DFT results

Formula & Symmetry & System & Functional & Remark & Result \\
\hline
La4As2TeS(110) surface & #74 & 12.2 Å thick film & HSE06 & - & density of states N(E) averaged over approximately EF ± 0.2 eV 0.302 states/eV per atom \\
MnCu2Ga & #225 & - & PBEsol & - & density of states N(E) averaged over approximately EF ± 0.2 eV 0.327 states/eV per atom; ⟨vF⟩ 7.481 10⁵ m/s; near-EF spin polarization 1.73 %; maximum local spin moment 3.324 μ_B; shear modulus (VRH average) 35.59 GPa; Young's modulus (Voigt–Reuss–Hill average) 98.64 GPa \\
LaPt2Zn2 & #139 & - & PBEsol & - & density of states N(E) averaged over approximately EF ± 0.2 eV 0.424 states/eV per atom \\
Y4PtZn2Al(11-20) surface & #166 & 12.4 Å thick film & HSE06 & - & density of states N(E) averaged over approximately EF ± 0.2 eV 0.522 states/eV per atom \\
La6C2N(010) surface & #12 & 3.6 Å thick film & HSE06 & - & density of states N(E) averaged over approximately EF ± 0.2 eV 0.869 states/eV per atom \\
AgAl & #123 & - & HISS & - & density of states N(E) averaged over approximately EF ± 0.2 eV 0.294 states/eV per atom \\
Sc5SnBi4(110) surface & #87 & 13.2 Å thick film & HSE06 & - & density of states N(E) averaged over approximately EF ± 0.2 eV 0.311 states/eV per atom \\
MnFe5Co2(010) surface & #35 & 5.9 Å thick film & r2SCAN & doubtful: the cell isn't fully relaxed & density of states N(E) averaged over approximately EF ± 0.2 eV 0.811 states/eV per atom; near-EF spin polarization -59.02 %; maximum local spin moment 3.753 μ_B \\